Simulation summary

* Mo at the Rh/SiO$_{2}$ coincidence phase boundary, (111) plane of Rh against the O-terminated (0001) plane of α-quartz SiO$_{2}$, substitution at the most open Rh site, coverage one solute per 0.81 nm², 13 and 4 surface cells matched, relative rotation 13.9°, SiO$_{2}$ strained -1.5% and -1.5%: r²SCAN (remark: not checked against measurements; an idealized interface, with no sites tried inside the SiO2) energy of the segregated solute minus that of the solute on a substitutional site in bulk Rh -0.03 eV
* Si segregated at the Σ7 (321)[$\bar{1}$11] symmetric tilt grain boundary in fcc Rh, X_Rh substitutional at the GB, distance to GB plane 0.5 Å, one X atom per 0.81 nm²: r²SCAN (remark: this method missed its lab check) energy of the segregated solute minus that of the solute on a substitutional site in bulk Rh -0.86 eV